At the HSE06 ΔSCF on r2SCAN+rVV10 geometries level, a Br atom (in Br3Si; bonded to Si, and to Hf of the surface; one of 2 alike) of reacted SiBr4 (split into Br3Si (on Hf and O) and Br (on Hf)) on bare monoclinic HfO2(-111) (coverage 0.76 per nm²) (remark: its lab check passed, but had no case like this; other products may be lower) shows a Br 3d5/2 binding energy (referenced to the vacuum level of the adsorbate-free surface, calibrated to one measured line) of 75.92 eV.